Computed values

| formula | symmetry | case | method | result | lab value |
|---|---|---|---|---|---|
| orthorhombic Fe₃Se | Cmcm | - | HISS | magnetization M 2.45 μB/atom | - |
| tetragonal Pb₃SeTe₂ | I4/mmm | - | evGW@r2SCAN | calculated minimum direct band gap 0.794 eV; median optical transition energy 2.490 eV | - |
| trigonal Pd₂Ni₇ | P3̄1m | - | MACE-MPA-0 (machine-learned potential) | atomic volume 12.1 Å³/atom | - |
| cubic PbO₂ (plumbic oxide) | Fm3̄m | - | r²SCAN | formation energy from the elements -0.88 eV atom⁻¹ | PbO2 (β, tetragonal, P42/mnm): formation enthalpy -0.9556 eV/atom (298 K) |
| cubic calcium titanium trioxide | - | - | TASK | lowest photon energy hν with α ≥ 10 μm⁻¹ 3.571 eV; 589 nm reflectivity 15.48 %; index of refraction n for 589 nm light 2.298; optical extinction coefficient at a wavelength of 589 nm 0.000; index of refraction n for 193 nm light 1.727; optical extinction coefficient at a wavelength of 193 nm 1.183 | CaTiO3 (Pnma): refractive index 2.35 (at 589 nm) |
| NaCaAs | F-43m | on the lattice of NaCaP | PBEsol+D3 | electron band mass 0.73 m0 | - |
| trigonal Pt₂Co₄Fe₂Mn | P3m1 | +1% (0001) biaxial strain | r²SCAN | density of electronic states g(E) within roughly 0.2 eV on either side of the Fermi level 0.750 states/eV per atom; degree of spin polarisation around EF -57.06 %; maximum local spin moment 3.302 Bohr magnetons | - |
| orthorhombic Al₁₂W₂NbTi | Pmmm | +0.5% [100] uniaxial strain | HSE | density of electronic states g(E) within roughly 0.4 eV on either side of the Fermi level 0.246 states/eV per atom | - |
| RbAgPtF6 | P312 | - | r²SCAN | bulk modulus B 24 GPa | - |
| CsGeBiCl6 | P312 | on the lattice of CsGeBiBr6 | GGA-PBEsol | calculated minimum direct band gap 2.901 eV | - |
| TiPtPb | F-43m | - | PET-OMat-S+D3(BJ) (machine-learned potential) | isotropic shear modulus μ (Hill approximation) 39.01 GPa; aggregate Young's modulus Y (VRH) 107.0 GPa; c11 181.8 GPa; c12 117.5 GPa; c44 44.36 GPa; Poisson's ratio (Voigt–Reuss–Hill average) 0.372 | - |
| orthorhombic Sn₂Hf | Cmcm | [001]–[010] shear strain: +3% | LDA | 589 nm reflectivity 57.71 %; index of refraction n for 589 nm light 4.085; optical extinction coefficient at a wavelength of 589 nm 3.575; index of refraction n for 193 nm light 0.748; optical extinction coefficient at a wavelength of 193 nm 2.749 | - |
| orthorhombic WUB₄ | Cmmm | - | PET-OMat-S (machine-learned potential) | atomic volume 10.5 Å³/atom | - |
| orthorhombic CuCd₅ | Cmmm | at 4 GPa | r²SCAN | density of electronic states g(E) within roughly 0.2 eV on either side of the Fermi level 0.325 states/eV per atom | - |
| AlB2-type ScB2 | P6/mmm | - | r²SCAN | calculated E_gap 0.00 eV | band gap 0 eV (a metal, no gap) |
| CaAl2S4 | I422 | -0.8% uniaxial strain along [100] | PET-OMAD-S (machine-learned potential) | strain energy 0.205 meV atom⁻¹; axial stress under uniaxial loading (tensile positive) -0.373 GPa | - |